Within RPBE on rescaled PBEsol geometries, the solute Ge on the (100) surface of Cu (space group Fm-3m) (unreconstructed, with the step along [011], on the vicinal (9 -1 1) surface with terraces 11.4 Å wide, one Ge per 7.6 Å of step) (remark: the same calculation in r2SCAN+rVV10 missed its lab check) is found to have a binding energy to the step (from its best terrace site to its best step site, positive if it gathers at steps) of 0.15 eV, a change in the step energy per length (on moving the Ge from the terrace to the step) of -20 meV/Å, a log10 of the ratio of its best step site's occupancy to its best terrace site's (dilute Boltzmann estimate at 25 °C) of 2.6, a log10 of the ratio of its best step site's occupancy to its best terrace site's (dilute Boltzmann estimate at 200 °C) of 1.6 and a log10 of the ratio of its best step site's occupancy to its best terrace site's (dilute Boltzmann estimate at 400 °C) of 1.2.
Within RPBE on rescaled PBEsol geometries, an atomic I adsorbate on the (0001)-oriented surface of Ru (space group P6_3/mmc) (unreconstructed, with the A step (close-packed, with a square microfacet), on the vicinal (01-19) surface with terraces 10.5 Å wide on average, between A and B steps in turn, one I per 8.1 Å of step) (remark: the same calculation in r2SCAN+rVV10 missed its lab check; the binding is too near zero to tell its sign) is found to have a binding energy to the step (from its best terrace site to its best step site, positive if it gathers at steps) of 0.02 eV, a change in the step energy per length (on moving the I from the terrace to the step) of -2 meV/Å, a log10 of the ratio of its best step site's occupancy to its best terrace site's (dilute Boltzmann estimate at 25 °C) of 0.3, a log10 of the ratio of its best step site's occupancy to its best terrace site's (dilute Boltzmann estimate at 200 °C) of 0.2 and a log10 of the ratio of its best step site's occupancy to its best terrace site's (dilute Boltzmann estimate at 400 °C) of 0.1.
An atomic Cl adsorbate on the (111)-oriented surface of Rh (space group Fm-3m) (unreconstructed, with the B step (close-packed, with a triangular microfacet), on the vicinal (332) surface with terraces 12.3 Å wide, one Cl per 8.0 Å of step) was studied in DFT (PBEsol) (remark: the same calculation in r2SCAN+rVV10 missed its lab check), where its binding energy to the step (from its best terrace site to its best step site, positive if it gathers at steps) equals 0.19 eV, its change in the step energy per length (on moving the Cl from the terrace to the step) equals -24 meV/Å, its log10 of the ratio of its best step site's occupancy to its best terrace site's (dilute Boltzmann estimate at 25 °C) equals 3.3, its log10 of the ratio of its best step site's occupancy to its best terrace site's (dilute Boltzmann estimate at 200 °C) equals 2.1 and its log10 of the ratio of its best step site's occupancy to its best terrace site's (dilute Boltzmann estimate at 400 °C) equals 1.5.
A foreign Cu atom on the (111) crystal face of Co (space group Fm-3m) (unreconstructed, with the B step (close-packed, with a triangular microfacet), on the vicinal (332) surface with terraces 11.3 Å wide, one Cu per 7.3 Å of step) was studied in DFT (PBEsol) (remark: the same calculation in r2SCAN+rVV10 missed its lab check), where its binding energy to the step (from its best terrace site to its best step site, positive if it gathers at steps) equals 0.24 eV, its change in the step energy per length (on moving the Cu from the terrace to the step) equals -33 meV/Å, its log10 of the ratio of its best step site's occupancy to its best terrace site's (dilute Boltzmann estimate at 25 °C) equals 4.1, its log10 of the ratio of its best step site's occupancy to its best terrace site's (dilute Boltzmann estimate at 200 °C) equals 2.6 and its log10 of the ratio of its best step site's occupancy to its best terrace site's (dilute Boltzmann estimate at 400 °C) equals 1.8.
An atomic F adsorbate on the (110)-oriented surface of NiAl (space group Pm-3m) (unreconstructed, with the step along [1-11], on the vicinal (5 4 -1) surface with terraces 10.5 Å wide, one F per 9.9 Å of step) was studied in DFT (PBEsol) (remark: the same calculation in r2SCAN+rVV10 missed its lab check), where its binding energy to the step (from its best terrace site to its best step site, positive if it gathers at steps) equals 0.57 eV, its change in the step energy per length (on moving the F from the terrace to the step) equals -58 meV/Å, its log10 of the ratio of its best step site's occupancy to its best terrace site's (dilute Boltzmann estimate at 25 °C) equals 9.7, its log10 of the ratio of its best step site's occupancy to its best terrace site's (dilute Boltzmann estimate at 200 °C) equals 6.1 and its log10 of the ratio of its best step site's occupancy to its best terrace site's (dilute Boltzmann estimate at 400 °C) equals 4.3.
Within DFT (PBEsol), a foreign Cu atom on the (111) crystal face of Ir (space group Fm-3m) (unreconstructed, with the B step (close-packed, with a triangular microfacet), on the vicinal (332) surface with terraces 12.5 Å wide, one Cu per 8.1 Å of step) (remark: the same calculation in r2SCAN+rVV10 missed its lab check) is found to have a binding energy to the step (from its best terrace site to its best step site, positive if it gathers at steps) of 0.51 eV, a change in the step energy per length (on moving the Cu from the terrace to the step) of -62 meV/Å, a log10 of the ratio of its best step site's occupancy to its best terrace site's (dilute Boltzmann estimate at 25 °C) of 8.6, a log10 of the ratio of its best step site's occupancy to its best terrace site's (dilute Boltzmann estimate at 200 °C) of 5.4 and a log10 of the ratio of its best step site's occupancy to its best terrace site's (dilute Boltzmann estimate at 400 °C) of 3.8.
Within RPBE on rescaled PBEsol geometries, an atomic C adsorbate on the (100)-oriented surface of TiN (space group Fm-3m) (unreconstructed, with the step along [010], on the vicinal (501) surface with terraces 10.5 Å wide, one C per 8.4 Å of step) (remark: the same calculation in r2SCAN+rVV10 missed its lab check; a single point with large forces left, so relaxing it would change the energy; the surface rearranges with the guest at the step, so a lower structure may exist) is found to have a binding energy to the step (from its best terrace site to its best step site, positive if it gathers at steps) of 1.49 eV, a change in the step energy per length (on moving the C from the terrace to the step) of -173 meV/Å, a log10 of the ratio of its best step site's occupancy to its best terrace site's (dilute Boltzmann estimate at 25 °C) of 25.1, a log10 of the ratio of its best step site's occupancy to its best terrace site's (dilute Boltzmann estimate at 200 °C) of 15.8 and a log10 of the ratio of its best step site's occupancy to its best terrace site's (dilute Boltzmann estimate at 400 °C) of 11.1.